DFT results

| Crystal | Symmetry | System | Theory | Remark | E$_f$ [eV atom⁻¹] |
|---|---|---|---|---|---|
| orthorhombic PtSi$_2$Ti | No. 51 | - | revPBE | doubtful: it includes the strain energy of another functional's geometry | -0.56 |
| RuMnCoSi | F-43m | - | PBEsol | - | -0.41 |
| rhombohedral CsLaTe$_2$ | No. 166 | - | LDA | - | -1.51 |
| Pr2Cr5Co6Ni6 | R-3m | - | PBE | - | 0.00 |
| Nb3Si4C5Ge2 | Cm | - | MACE-MPA-0 (machine-learned potential) | - | 0.05 |
| trigonal Al$_2$LaO$_6$Y | No. 164 | - | r²SCAN | - | -3.41 |
| Cd2NbC2 | Imm2 | - | PBE | doubtful: it includes the strain energy of another functional's geometry | 0.82 |
| hexagonal N$_2$PbSi | No. 187 | - | optB88-vdW | doubtful: it includes the strain energy of another functional's geometry | 0.98 |
| Pb2HfZrO6 | I4mm | - | SevenNet-0 (machine-learned potential) | - | -2.53 |
| triclinic ordered Hf$_{0.5}$Zr$_{0.5}$SiO$_4$ | No. 1 | - | PBE | - | -3.06 |
| orthorhombic ordered NaBiS$_{1.5}$Se$_{0.5}$ | No. 44 | - | PBE | - | -0.71 |
| trigonal SeTeV | No. 164 | P-3m1 ordering, 25% unlike pairs | PBE+D3(BJ) | - | -0.49 |